formula, space group, functional, static dielectric constant, observed
monoclinic Gd2MoO6, -, "r2SCAN, with HSE06's ε∞", 17.9, -
BaNb2O6, Pbam, r2SCANh, 72.8, "BaNb2O6 (hexagonal): static permittivity 42 (ceramic, at microwave frequencies)"